Computed values

SiOₓ (amorphous, x = 1.5, cell formula Si44O66), one H2O molecule, bottleneck geometry for a single cell: centre to nearest atom of the empty glass 1.92 Å, ring composition 7 Si and 6 O, shortest guest–glass separation H···O 1.60 Å by r2SCAN on r2SCAN+rVV10 geometries (remark: not checked against measurements; the glass is a bond-switching model) => barrier to permeation (highest point of the easiest path through the glass, relative to the free gas) 0.41 eV, barrier to diffusion (highest point of the easiest path through the glass, relative to the lowest site) 0.87 eV
baddeleyite-type (P21/c) Hf0.5Zr0.5O2 with 12.5% V substitution and 3.12% charge-compensating vacancies, both as a share of cation sites, 0 GPa, Zr14Hf13V4O64 quasirandom supercell, single configuration by r²SCAN (remark: not checked against measurements) => mean optical permittivity 4.94
InGaZnO4 (amorphous), In atom (bonded to 6 O at 2.07 to 2.22 Å), sample 6, generated by quenching, no defect introduced by r2SCAN with semicore states (remark: such values missed their lab check, which had only other elements; a learned potential made the glass) => quadrupole coupling C_Q of ¹¹⁵In 180 MHz
non-crystalline In–Ga–Zn oxide with [In]:[Ga]:[Zn] = 4:2:3, In atom (bonded to 6 O; 2.70 Å from the defect) at interstitial H (charge +1; as a hydroxyl; nearest metals Zn at 2.4 Å, In at 2.4 Å, In at 2.7 Å, In at 2.8 Å and In at 3.0 Å) by HSE06 on r2SCAN geometries (remark: such values missed their lab check, which had only other elements; a learned potential made the glass; the sign means little, as η is near 1) => quadrupole coupling C_Q of ¹¹⁵In -208 MHz